Computed values

the Pd7Se2 (010) surface [No. 14] (t_film = 5.3 Å) was studied in PBEsol, where its surface energy equals 1.16 J/m².
Within PET-OMat-S+D3(BJ) (machine-learned potential), the Sc2O3 (0001) surface [No. 164] (t_film = 5.6 Å) is found to have a surface energy of 0.82 J/m².
the Bi2In2Ni3 (001) surface [No. 12] (t_film = 15.4 Å) was studied in r²SCAN, where its surface energy equals 0.76 J/m².
Within MACE-MPA-0 (machine-learned potential), the (100) surface of Nb3B2 [P4/mbm] (6.2 Å film) is found to have a surface energy of 2.65 J/m².
Within PBE, the kagome FeGe (10-10) surface (t_film = 15.8 Å) is found to have a surface energy of 1.33 J/m².
The (001) surface of α-MoSi2 [I4/mmm] (15.6 Å film) was studied in PBEsol, where its surface energy equals 2.62 J/m².
Within MS2, the (100) surface of TiNiGe [Pnma] (12.4 Å film) is found to have a surface energy of 2.61 J/m².
Within EAM (force field), the CuPt (11-20) surface [No. 187] (t_film = 4.1 Å) is found to have a surface energy of 2.67 J/m².
the InLiTe2 (11-20) surface [No. 156] (t_film = 6.8 Å) was studied in PBEsol, where its surface energy equals 0.27 J/m².
the B3 AlAs (110) surface (t_film = 12.2 Å) was studied in PET-OMAD-S (machine-learned potential), where its surface energy equals 0.78 J/m².
the chalcostibite CuSbS2 (100) surface (t_film = 12.0 Å) was studied in PBE (remark: doubtful: it includes the strain energy of another functional's geometry), where its surface energy equals 0.41 J/m².
the ZrGe2 (001) surface [No. 63] (t_film = 5.7 Å) was studied in PET-MAD-S 1.6 (machine-learned potential), where its surface energy equals 1.43 J/m².
the Ni2GeSi (100) surface [No. 31] (t_film = 6.8 Å) was studied in PBEsol (remark: doubtful: it includes the strain energy of another functional's geometry), where its surface energy equals 1.88 J/m².
the PtW (001) surface [No. 51] (t_film = 10.0 Å) was studied in rev-vdW-DF2 (remark: doubtful: it includes the strain energy of another functional's geometry), where its surface energy equals 2.65 J/m².
the MnCaO3 (100) surface [No. 62] (t_film = 10.6 Å) was studied in LDA (remark: not the ground state), where its surface energy equals 1.54 J/m².
the GaInAs2 (11-20) surface [No. 160] (t_film = 6.3 Å) was studied in r²SCAN (remark: doubtful: it includes the strain energy of another functional's geometry), where its surface energy equals 0.63 J/m².
the orthorhombic Bi2Se3 (100) surface (t_film = 11.7 Å) was studied in PBE, where its surface energy equals 0.05 J/m².
The (10-11) surface of PtTe [R-3m] (13.5 Å film) was studied in PBE (remark: doubtful: it includes the strain energy of another functional's geometry), where its surface energy equals 0.69 J/m².
Within BLYP, the (010) surface of Pt3Au2Ag [Amm2] (8.3 Å film) (remark: doubtful: it includes the strain energy of another functional's geometry) is found to have a surface energy of 0.90 J/m².
Within PBE, the (11-20) surface of TiTaAlC [P-3m1] (7.7 Å film) is found to have a surface energy of 2.64 J/m².
the Zn2BeS2Se (11-20) surface [No. 156] (t_film = 7.5 Å) was studied in r²SCAN, where its surface energy equals 0.38 J/m².
The (001) surface of PdNiGe [P4/nmm] (18.9 Å film) was studied in MACE-MPA-0 (machine-learned potential), where its surface energy equals 1.19 J/m².
Within PBE, the GaInS3 (10-10) surface [No. 155] (t_film = 7.4 Å) is found to have a surface energy of -0.03 J/m².
Within WC, the PdSeS (100) surface [No. 29] (t_film = 5.8 Å) (remark: doubtful: it includes the strain energy of another functional's geometry) is found to have a surface energy of 0.46 J/m².